According to r2SCAN with HSE06 band edges, the Si(111)–ErSi interface, with segregated Ga (remark: this method failed its lab check; 4f levels left out) has an n-type barrier height of 0.54 eV and a p-type barrier height of 0.58 eV.
At the r2SCAN with hybrid band edges level, a GaN channel with an a-Y0.8Sr0.2O1.02N0.25 dielectric (remark: a learned potential made the glass) shows a valence band discontinuity (barrier for holes) of -0.244 eV.
At the HSE06+SOC level, the Hg0.5625Cd0.4375Te/Cd0.5Mg0.5Te heterojunction, pseudomorphic on CdTe(001) shows a conduction-band offset (second layer minus the first layer) of 1.143 eV, a valence-band offset (first layer minus the second layer) of 0.591 eV, a calculated Eg(first layer) of 0.315 eV and a calculated Eg(second layer) of 2.049 eV.
At the r²SCAN level, NbS on β-Ga2O3(-201) shows an interface energy per unit area of 0.21 J m⁻².
At the r2SCAN+rVV10 level, cubic BN(110) on a cubic C(110) substrate shows an interfacial separation energy per unit area of 7.77 J m⁻², a minimum film–substrate interatomic distance of 1.52 Å and a dipole-induced energy shift at the interface of -0.79 eV.
At the r2SCAN+rVV10 level, Co2MnGa(100) on a NaInS2(10-14) substrate shows a shortest distance across the interface of 2.18 Å and a dipole-induced potential shift at the interface of 0.75 eV.
According to r2SCAN+rVV10, P21/c Pt5Se4(001) on P4/mbm Ta3B2(100) has a work of separation (WoS) of 3.17 J m⁻², a shortest distance across the interface of 2.00 Å and a contact potential across the interface of 1.74 eV.
According to r2SCAN+rVV10, Ni3Ge(100) on an Ir(100) substrate has a work of separation (WoS) of 5.57 J m⁻², a shortest distance across the interface of 2.37 Å and a contact potential across the interface of -0.53 eV.
According to r2SCAN+rVV10, BeSiN2(010) on a Ca3BiN(110) substrate has a work of separation (WoS) of 0.89 J m⁻², a shortest distance across the interface of 2.42 Å and a dipole-induced potential shift at the interface of 2.21 eV.
According to r2SCAN+rVV10, F-43m NiMnSb(110) on P-4m2 InGaP2(100) [zincblende (110)] (remark: this method failed a lab check: work of separation) has a work of separation (WoS) of 2.05 J m⁻².
At the r2SCAN+rVV10 level, R-3m LiPb(11-20) on R-3c Zr3O(10-11) shows a work of separation (WoS) of 1.98 J m⁻², a shortest distance across the interface of 1.99 Å and a contact potential across the interface of 0.60 eV.
According to HSE, N in place of Si at the interface of C54-TiSi2(010) on Si(001) (1.35×10¹⁴ per cm²) (remark: another sort of site lies lower; a nearly equal site gives another shift; the contact is strongly strained; an idealized interface; the same calculation in r2SCAN failed its lab check) has an E(impurity at interface) − E(impurity in bulk Si) of -2.48 eV, a dopant segregation energy, C54 TiSi2 bulk to interface of -2.96 eV and a dopant redistribution energy from Si bulk into C54-TiSi2 bulk of 0.48 eV.
According to r2SCAN with HSE06 band edges, the SiGe(001)–Hf2Cu interface (remark: this method failed its lab check) has an n-type barrier height of 0.76 eV and a p-type barrier height of 0.27 eV.
At the r2SCAN+rVV10 level, IrO2(101) on an AlInAs2(100) [zincblende (110)] substrate (remark: this method failed a lab check: work of separation) shows a work of separation (WoS) of 2.13 J m⁻².
At the r2SCAN with hybrid band edges level, a GaN channel with an a-Al0.7Be0.3O1.16N0.13 dielectric (remark: a learned potential made the glass) shows a valence band discontinuity (barrier for holes) of 0.88 eV.
According to r2SCAN with hybrid band edges, a 4H-SiC channel with an a-Mg0.7Hf0.3O1.3 dielectric (remark: a learned potential made the glass) has a valence band discontinuity (barrier for holes) of 2.587 eV.
According to r2SCAN+rVV10 with dielectric-dependent hybrid r2SCAN band edges, the InGaP2(100) [zincblende (110)]/CuInS2(110) interface (remark: not checked against measurements) has a valence-band offset (film minus the substrate) of 0.01 eV and a conduction-band offset (film minus the substrate) of 0.75 eV.
At the r²SCAN level, the Si(111)–Ag3In interface shows an interface energy per unit area of 0.67 J m⁻².
According to r2SCAN+rVV10 with HSE06 band edges, Au(111) on a NaCl(110) (rock salt type) substrate has an n-type barrier height of 3.55 eV.
According to r2SCAN+rVV10, ScAl3(110) on a Ta2Se(001) substrate has a work of separation (WoS) of 0.90 J m⁻², a shortest distance across the interface of 2.60 Å and a contact potential across the interface of -0.22 eV.
At the r2SCAN with HSE06 band edges level, PtTe2 on Ge(001) (remark: this method failed its lab check) shows an n-type barrier height of 0.43 eV and a p-type barrier height of 0.22 eV.
At the r2SCAN+rVV10 level, InSb(110) on a KMnF3(110) substrate shows a work of separation (WoS) of 0.50 J m⁻², a shortest distance across the interface of 2.18 Å and a dipole-induced potential shift at the interface of 0.39 eV.
According to r2SCAN+rVV10, YRh2(110) on a ZrS3(001) substrate has a shortest distance across the interface of 2.31 Å and a dipole-induced potential shift at the interface of -1.23 eV.
At the r2SCAN+rVV10 level, the AlP(110)/Ge(110) interface, coincidence cell 3 (remark: this method missed its lab check) shows a valence-band offset (film minus the substrate) of -1.70 eV and a conduction-band offset (film minus the substrate) of -0.19 eV.